1. Rb2K2CdP2 (11-20) surface (space group R-3m), film thickness 8.7 Å: HSE06 computed energy gap 0.80 eV
2. CoNiSi (110) surface (space group Pnma), film thickness 7.3 Å: HSE06 (remark: doubtful) WF 4.59 eV
3. TaNbNi (100) surface (space group Fddd), film thickness 7.5 Å: r2SCAN electronic density of states near the Fermi level (within about 0.2 eV) 1.062 states/eV per atom
4. copper germanide (10-11) surface (space group P6_3/mmc), film thickness 12.2 Å: HSE06 (remark: doubtful: it includes the strain energy of another functional's geometry) specific surface energy 1.26 J m-2
5. AgS2 (space group Fmmm), two-dimensional crystal, 1 layer thick: rVV10 electron affinity 5.21 eV
6. VSe2H, two-dimensional crystal: HSE06 computed largest energy gap near the Fermi level 2.415 eV, computed energy separation between the highest filled and lowest empty states 2.415 eV
7. Hf2Zr3Se7Te3 (space group Cm), two-dimensional crystal, 1 layer thick: v2-sregTM electron affinity 5.02 eV
8. HfPtGe (space group Pnma), Ga_Ge defect, site fraction 1/8: HSE06 computed energy separation between the highest filled and lowest empty states 0.000 eV